r2SCAN predicts that La2Zn6Ga3 (space group P-62m) has an electrons per atom (filled shells, Ga 4s) of 1.4, a band centre from the Fermi level (filled shells, Ga 4s) of -6.49 eV, an electrons per atom (filled shells, Ga 4p) of 3.0 and a band centre from the Fermi level (filled shells, Ga 4p) of -2.29 eV. r2SCAN gives Pd4MgBa2Sb3 (space group P-4m2, tetragonal) a states at the Fermi level per eV per atom of its element (Ba 5d) of 0.53, a states at the Fermi level per eV per atom of its element (Pd 4d) of 0.33, a states at the Fermi level per eV per atom of its element (Sb 5s) of 0.028 and a states at the Fermi level per eV per atom of its element (Sb 5p) of 0.60.